Computed values

PET-OMat-S (machine-learned potential) predicts that Lu incorporated on the In sublattice in rock-salt indium(II) selenide (1 in 16) has a substitutional energy of -2.78 eV. BEEF-vdW gives Ge substituting for C (next to 3 Si and 1 Ti) in NbTi2Si2C5 (space group P3m1) (1 in 15) (remark: doubtful: it includes the strain energy of another functional's geometry) a substitutional energy of 1.55 eV. HSE06 predicts that Te incorporated on the Sb sublattice in ordered Ga0.25Al0.75Sb (space group No. 121) (1 in 20) (remark: doubtful: it includes the strain energy of another functional's geometry) has a substitutional energy of 0.52 eV. optPBE-vdW gives Ga incorporated on the Cd sublattice in ordered Cd0.25Hg0.75S0.25Te0.75 (space group No. 160) (1 in 4) (remark: doubtful: it includes the strain energy of another functional's geometry) a substitutional energy of 0.37 eV. optB88-vdW gives Se substituting for Te (site 1 of 2) in mitrofanovite Pt3Te4 (space group R-3m) (1 in 16) (remark: doubtful: it includes the strain energy of another functional's geometry) a substitutional energy of 0.02 eV. r²SCAN+rVV10 gives Ag incorporated on the Cd sublattice (site 1 of 2) in BeCdMg2S4 (space group No. 160) (1 in 6) (remark: doubtful: it includes the strain energy of another functional's geometry) a substitutional energy of 2.10 eV. PET-OMAD-S (machine-learned potential) predicts that Cd substituting for Ru in RuAl2 (space group I4/mmm) (1 in 16) has a substitutional energy of 3.31 eV. r²SCAN+rVV10 gives S substituting for Se (site 2 of 6) in MgCd2Se3 (space group Cm) (1 in 12) (remark: doubtful: it includes the strain energy of another functional's geometry) a substitutional energy of -0.27 eV.